DFT results

Q: What does r²SCAN+rVV10 give for the reaction AlMe2(OiPr) → AlMe(OiPr)* + Me* (dissociative adsorption) on bare (-111) surface of monoclinic ZrO<sub>2</sub> (1.33 nm² cell) (remark: charges from the smooth valence density)?
A: The Bader atomic charge on the reacting Zr centre at the saddle point is 2.64 e, the Bader atomic charge on the reacting O centre at the saddle point is -1.42 e, the Bader atomic charge on the reacting Al centre at the saddle point is 2.41 e and the Bader atomic charge on the reacting C centre at the saddle point is -0.62 e.

Task: estimate the r²SCAN+rVV10 result for the ligand transfer F* + GaCl3 → Cl* + GaFCl2, which hands Cl to a top Zr atom (originally bonded to 6 F) on ZrF<sub>4</sub> (β polymorph), (100) surface (1.54 nm² cell).
Answer: QTAIM charge of the reacting Zr atom in the transition state 2.84 e, QTAIM charge of the reacting F atom in the transition state -0.75 e, QTAIM charge of the reacting Ga atom in the transition state 1.79 e and QTAIM charge of the reacting Cl atom in the transition state -0.60 e